{"formula": "tin at the coincidence-lattice interface between the (111) face of Cu and the (0001) face of Ti", "case": "one solute atom per 0.66 nm², with Ti strained -0.6% and -0.6% to fit a 4:3 surface-cell match at 30° rotation", "xc": "PBEsol", "remark": "the same calculation in r2SCAN missed its lab check; an idealized interface, with no sites tried inside the Ti; the conductor would break within itself first", "Rice-Wang embrittlement energy per solute atom, signed negative for embrittlers and positive for cohesion enhancers, solute ending up on the Cu fracture surface [eV]": -1.16}
{"formula": "interface between two C11b MoSi2(110) slabs with an interlayer of 2.8 C atoms per nm²", "case": "sequence from the lowest layer up, close-packed atomic rows parallel to each other", "xc": "RPBE", "remark": "the same calculation in r2SCAN missed its lab check; an idealized interface", "work of separation at the weakest cut [J/m^2]": 2.82}
{"formula": "amorphous 3:1:2 indium-gallium-zinc oxide", "case": "Zn atom (bonded to 4 O; 3.60 Å from the defect) at interstitial H (charge +1; as a hydroxyl; nearest metals Zn at 2.3 Å, Zn at 2.3 Å, In at 2.6 Å, In at 2.9 Å and In at 3.0 Å)", "xc": "r2SCAN", "remark": "not checked against measurements; a learned potential made the glass; without the cell's charged background, about 0.2 eV higher per unit of positive charge; with the core hole its sign may differ", "initial-state Zn 1s core-level binding energy shift relative to the Zn average in the defect-free film [eV]": 0.32, "initial-state Zn 1s core-level shift (CLS) from the same atom's binding energy in the pristine structure [eV]": 0.06}
{"formula": "rhodium aluminide", "sg": "Pm-3m", "case": "Ru_Rh defect", "xc": "LAK + defect scattering theory", "remark": "not checked against measurements", "Δρ_0/c in the dilute limit [μΩ cm per at.%]": 1.09}
{"formula": "clean (111) surface of iridium", "case": "N atom (bonded to H, and to 3 Ir of the surface) of intact adsorbed NH, at a coverage of 0.98/nm²", "xc": "PBEsol ΔSCF on r2SCAN+rVV10 geometries", "remark": "not checked against measurements", "nitrogen 1s core-electron binding energy shift (ΔCEBE) from N bonded to 3 H in gaseous NH3, after addition of the work function of the surface without adsorbate [eV]": -1.57}
{"formula": "InGaZnO4", "sg": "P2/m", "case": "N on O's site next to N on O's site, Ga and Zn ordered in rows, charge +1, Ci but nearly C2h symmetry, local vibrational mode: the 3rd highest of 3 found about its light atoms", "xc": "r2SCAN", "remark": "the defect has a further local mode, which wasn't calculated", "fractional contribution of one of the defect's two nitrogen atoms to the kinetic energy of the mode": 0.40, "mode kinetic energy fraction on the second of the defect's two N atoms": 0.39, "greater of the fractional contributions to the mode kinetic energy from the 2 Ga neighbours 1.85 Å away from the N of the defect": 0.04, "squared amplitude of the normalised mass-weighted eigenvector on a Ga atom 1.85 Å from the defect N, smaller of 2 such values": 0.04}
{"formula": "SiO2 (amorphous, densified)", "case": "one HCl molecule, single-cell bottleneck in a ring containing 8 silicon and 8 oxygen atoms, center-to-nearest-atom distance 1.77 Å in the pristine glass, closest approach 1.71 Å between H and O, evaluated at the transition state", "xc": "r2SCAN+rVV10", "remark": "the glass is a bond-switching model; for the intact gas, which may also react with the glass", "molecular Bader charge [e]": -0.01, "molecular bond length [angstrom]": 1.308, "greatest distance moved by any atom of the glass [angstrom]": 1.01, "glass deformation energy E_def [eV]": 1.25, "residual strain energy after gas removal [eV]": 0.08}
{"formula": "amorphous hydrogenated silicon carbonitride (a-SiCN:H) containing 21 at.% hydrogen (Si46N32C26H28 model)", "case": "reaction Si-N + H2O → Si-OH + H-N of one molecule with one Si-N bond, minimum over the sampled bonds of this type", "xc": "rev-vdW-DF2 on r2SCAN+rVV10 geometries", "remark": "barely checked against measurements; the glass is a bond-switching model; this glass's gap and easiest reactions may be those of defects; probably about 0.2 eV too low, to judge by coupled cluster on molecules", "E_TS (vs. free gas + empty glass) [eV]": 0.15}
{"formula": "the reaction CH2CHCH2* → CH2CHCH* + H* on Mo(110)", "xc": "rev-vdW-DF2", "remark": "not checked against measurements", "energy change of the surface reaction, each species adsorbed on its own [eV]": -0.37}
{"formula": "EtCp-covered Ru(0001) surface (1.9 ligands/nm²) with one N adatom added", "case": "supercell area of 1.59 nm²", "xc": "r2SCAN+rVV10//rev-vdW-DF2", "remark": "the same calculation in rev-vdW-DF2 missed its lab check on clean surfaces; the clean surface's cell may differ in width", "ΔE_ads relative to the clean surface (positive = weaker adsorption) [eV]": 0.11}
{"formula": "gas-phase dissociative ionization e⁻ + GeF4(SMe2) → GeF3(SMe2) + F⁺ + 2 e⁻", "xc": "B2GP-PLYP-D3(BJ)//ωB97X-D3(BJ)", "remark": "not checked against measurements", "thermodynamic energy threshold E_thr at 0 K [eV]": 22.43}
{"formula": "Sn-vacancy defect in suspended monolayer SnSe with the puckered, black-phosphorus-like structure", "xc": "r2SCAN+rVV10", "remark": "such values missed their lab check", "E(0/-2) - E_VBM [eV]": 0.46, "E_CBM - E(0/-2) [eV]": 0.93, "charge-state transition energy E(0/-2) on the absolute vacuum scale [eV]": -4.20}
{"formula": "amorphous Ga-Zn oxide (Ga:Zn = 2:1)", "case": "O atom (neighbours Ga at 1.80 Å (which has 4 O), Zn at 1.88 Å (4 O), Ga at 2.02 Å (5 O)), defect-free, quenched sample 1", "xc": "LAK ΔSCF on r2SCAN geometries", "remark": "not checked against measurements; a learned potential made the glass", "O 1s XPS binding energy shift vs. the mean over O atoms in the defect-free film [eV]": -0.08}
{"formula": "isolated neutral Li–Y diatomic system", "case": "lowest-energy state found, zero impact parameter, as a function of c.m. collision energy", "xc": "scalar-relativistic r2SCAN", "remark": "not checked against measurements", "minimum interatomic separation R_min in a collision at 1000 eV [angstrom]": 0.3068, "minimum interatomic separation R_min in a collision at 3000 eV [angstrom]": 0.1764}
{"formula": "the aqueous equilibrium [WO2(C2H3O2)(OH)3]²⁻ + C2H4O2 ⇌ [WO2(C2H3O2)2(OH)2]²⁻ + H2O", "case": "ligand, in any protonation state: acetate", "xc": "ωB97M-V/SMD//B3LYP-D4 with no outer waters", "remark": "not checked against measurements, and ωB97M-V/SMD's mean absolute error on binding constants is 8.1 log units", "log_10 K (25 °C)": 3.7, "standard Gibbs free energy of reaction at 25 °C [kJ mol⁻¹]": -20.9}
{"formula": "gaseous TiMe", "case": "name: methyltitanium", "xc": "ωB97M-V without VV10//ωB97X-D3(BJ)", "magnitude of the dipole moment [D]": 2.13}
{"formula": "the reaction SiClI* → SiI* + Cl* on Si-terminated C54-TiSi2(111)", "xc": "r2SCAN+rVV10//rev-vdW-DF2", "remark": "the same calculation in rev-vdW-DF2 missed its lab check; no saddle was found on the path", "energy barrier of the proposed pathway from the adsorbed reactant [eV]": 0.60}
{"formula": "dissociative electron attachment to gas-phase C2F5I yielding F⁻ and CF2ICF2", "case": "parent molecule: pentafluoroiodoethane", "xc": "ωB97M-V//ωB97X-D3(BJ)", "remark": "not checked against measurements", "thermodynamic energy threshold E_thr at 0 K [eV]": 1.93}
{"formula": "Si_C near the 4H-SiC(11-20)/SiO2 interface", "case": "4H-SiC side of interface 2, depth 3.7 Å, site with 4 Si neighbors", "xc": "HSE06", "remark": "one site in one model; a metastable level; includes a wider rearrangement of the stack; not converged with the cell's size; its depth differs with its charge; this method missed its lab check", "(+2/+1) charge transition level above the VBM of 4H-SiC [eV]": 2.11, "+2/+1 ionization level below the CBM of 4H-SiC [eV]": 1.03, "defect level (+2/+1) above E_V of a-SiO2 [eV]": 4.23, "E_CBM(a-SiO2) − ε(+2/+1) [eV]": 3.25}
{"formula": "O on Se's site beside a vacancy of Se in the same plane in free-standing monolayer 2H-MoSe2", "xc": "HSE06", "remark": "such sites, shapes and spins missed their lab check", "shortest O–Mo bond length, charge state -1 [angstrom]": 2.02, "net atomic charge of O from Bader analysis, charge state -1 [e]": -1.11}
{"formula": "AlCl3 adsorbed on fluorinated hexagonal La2O3(0001), with 15.0 F per nm²", "case": "molecularly adsorbed at 0.83 per nm²", "xc": "RPBE-D3//r2SCAN+rVV10", "remark": "not checked against measurements; one of several forms of this termination; the surface is metastable, as it has a lower form; a bond of the surface opens", "adsorption energy per half Al2Cl6 molecule consumed, free Al2Cl6 as reference [eV]": -1.30}
{"formula": "diamond cubic silicon", "case": "N_Si–Au_Si pair, charge 0, spin 1, about C3v symmetry, nucleus: N with 3 Si at 1.85 Å, part of the defect, 2.97 Å from the atom with the most spin", "xc": "PBEsol on HSE06 geometries", "remark": "the ground state is unsure", "¹⁴N isotropic hyperfine coupling constant [MHz]": 0.14, "nitrogen-14 anisotropic hyperfine parameter (A∥ − a)/2 [MHz]": -0.20, "e²Qq/h (¹⁴N) [MHz]": -2.75, "spin-up minus spin-down electron count in the atom's Voronoi cell [electrons]": 0.017}
{"formula": "Co(acac)2 adsorbed on Si-terminated CoSi2(111)", "case": "acac: acetylacetonate", "xc": "rev-vdW-DF2", "remark": "this method missed its lab check on binding energies", "harmonic Gibbs free energy of adsorption at 10 Pa and 200 °C [eV]": -0.33, "harmonic Gibbs free energy of adsorption at 10 Pa and 300 °C [eV]": 0.02, "harmonic Gibbs free energy of adsorption at 10 Pa and 400 °C [eV]": 0.36}
{"formula": "silicon dangling bond with two Si neighbors and one O neighbor, near the interface between Si(001) and SiO2", "case": "1.2 Å into the Si from interface 1, total charge 0, reaction: Si-H → bare Si + H in a nearby bond", "xc": "RPBE + transition-state theory with a kT/h prefactor", "remark": "one path at one site in one model; the same calculation in HSE06 missed its lab check", "log10 k_f (k_f in s⁻¹, ZPE-corrected) at 125 °C": -20.2, "log10 k_f (k_f in s⁻¹, ZPE-corrected) at 400 °C": -6.4, "log10 k_r (s⁻¹, ZPE-corrected, T = 125 °C)": 7.8, "log10 k_r (s⁻¹, ZPE-corrected, T = 400 °C)": 10.1}